Simulation summary

magnesium zinc tungsten oxide MgZn<sub>2</sub>WO<sub>6</sub> (space group R3) / r²SCAN / energy spacing of the two uppermost valence bands 0.00 eV
Sr<sub>3</sub>CaN<sub>2</sub>Cl<sub>2</sub> (space group Cm) / r²SCAN / energy spacing of the two uppermost valence bands 0.01 eV